First-principles data

* orthorhombic Ta$_4$W$_3$Ir (No. 47): r2SCAN+SOC mean density of states in a window of roughly ±0.4 eV centred on E$_F$ 0.478 states/eV per atom
* triclinic Mo$_2$CoAl$_9$ (No. 1), neutral aluminum vacancy (VAl) (site 1 of 5), calculated in a cell of 36 atoms: DFT-LDA mean density of states in a window of roughly ±0.4 eV centred on E$_F$ 0.523 states/eV per atom
* tetragonal Mn$_2$Pd$_9$Ag (No. 123), neutral manganese-on-silver antisite defect (MnAg), calculated in a cell of 48 atoms: BEEF-vdW mean density of states in a window of roughly ±0.4 eV centred on E$_F$ 0.880 states/eV per atom, degree of spin polarisation around E$_F$ -9.47 %, total magnetization of the cell 45.05 Bohr magnetons, highest spin magnetic moment among all atomic sites 4.046 Bohr magnetons
* tetragonal Pt$_2$CuAl (No. 139), substitutional tin on the aluminum site (SnAl), 1 out of 8: HSE mean density of states in a window of roughly ±0.4 eV centred on E$_F$ 0.189 states/eV per atom
* monoclinic Zr$_4$SiC$_2$ (No. 11), neutral zirconium vacancy (VZr) (16-fold site), calculated in a cell of 28 atoms: r²SCAN mean density of states in a window of roughly ±0.4 eV centred on E$_F$ 0.475 states/eV per atom
* orthorhombic Ta$_5$Mo$_3$ (No. 25), neutral molybdenum vacancy (VMo) (next to 4 Mo and 4 Ta), calculated in a cell of 32 atoms: r²SCAN mean density of states in a window of roughly ±0.4 eV centred on E$_F$ 0.862 states/eV per atom
* tetragonal YbRu$_2$Ge$_2$ (No. 139), neutral ytterbium vacancy (VYb), calculated in a cell of 25 atoms: GGA-PBEsol mean density of states in a window of roughly ±0.4 eV centred on E$_F$ 2.933 states/eV per atom
* orthorhombic ScGe$_3$ (No. 63): r2SCAN+D3(BJ) mean density of states in a window of roughly ±0.4 eV centred on E$_F$ 0.323 states/eV per atom
* triclinic HfZr$_5$C$_5$ (No. 2): vdW-DF2 mean density of states in a window of roughly ±0.4 eV centred on E$_F$ 0.334 states/eV per atom
* RuNi5Al6 (Cmmm): OFR2 mean density of states in a window of roughly ±0.4 eV centred on E$_F$ 0.469 states/eV per atom
* hexagonal Zn$_7$Al (No. 187): r2SCAN+D3(BJ)-ATM mean density of states in a window of roughly ±0.4 eV centred on E$_F$ 0.190 states/eV per atom
* B11 TiAu (No. 129): PBEsol+SOC mean density of states in a window of roughly ±0.4 eV centred on E$_F$ 0.601 states/eV per atom
* Pt5Cu3 (R-3m), neutral Cu vacancy, 32-atom cell: rMS-RPBEl mean density of states in a window of roughly ±0.4 eV centred on E$_F$ 0.818 states/eV per atom
* SrMg8Ir4 (I4/mmm), neutral Ir vacancy, 52-atom cell: HSE (remark: doubtful: the cell's symmetry or starting geometry may have kept it from a lower structure) mean density of states in a window of roughly ±0.4 eV centred on E$_F$ 0.441 states/eV per atom
* Pt7Cu (Fm-3m), Pd substituting for Cu, 1 in 4: HSE mean density of states in a window of roughly ±0.4 eV centred on E$_F$ 0.943 states/eV per atom
* Fe3Co5 (R-3m), neutral B interstitial, 32-atom cell: mTASK mean density of states in a window of roughly ±0.4 eV centred on E$_F$ 0.500 states/eV per atom, degree of spin polarisation around E$_F$ -52.63 %, total magnetization of the cell 74.8 Bohr magnetons, highest spin magnetic moment among all atomic sites 3.153 Bohr magnetons
* LaAg9Zn3 (P-1), neutral Zn interstitial, 26-atom cell: vdW-DF-cx mean density of states in a window of roughly ±0.4 eV centred on E$_F$ 0.377 states/eV per atom
* trigonal Mg$_3$Y$_3$PtPd$_2$ (No. 157), substitutional tin on the magnesium site (SnMg), 1 out of 9: r2SCAN+SOC mean density of states in a window of roughly ±0.4 eV centred on E$_F$ 0.639 states/eV per atom
* tetragonal Y$_2$Sc$_2$In$_2$O (No. 139): MS-PBEl mean density of states in a window of roughly ±0.4 eV centred on E$_F$ 0.495 states/eV per atom
* rhombohedral BaNiCu$_2$ (No. 160), neutral nickel vacancy (VNi), calculated in a cell of 32 atoms: r²SCAN mean density of states in a window of roughly ±0.4 eV centred on E$_F$ 0.559 states/eV per atom
* CeNiBi (F-43m): HLE17 mean density of states in a window of roughly ±0.4 eV centred on E$_F$ 1.444 states/eV per atom, degree of spin polarisation around E$_F$ 76.68 %, highest spin magnetic moment among all atomic sites 1.195 Bohr magnetons
* cubic Laves phase GdIr$_2$: r²SCAN mean density of states in a window of roughly ±0.4 eV centred on E$_F$ 0.717 states/eV per atom, degree of spin polarisation around E$_F$ 12.34 %, highest spin magnetic moment among all atomic sites 6.846 Bohr magnetons
* rhombohedral Sr$_2$CuSi (No. 160), substitutional calcium on the strontium site (CaSr) (site 2 of 2), 1 out of 26: r²SCAN mean density of states in a window of roughly ±0.4 eV centred on E$_F$ 0.590 states/eV per atom
* tetragonal Ca$_2$ScPd$_4$Ge$_3$ (No. 115), substitutional antimony on the germanium site (SbGe) (8-fold site), Sb doping level: 6.67%: HSEsol mean density of states in a window of roughly ±0.4 eV centred on E$_F$ 0.401 states/eV per atom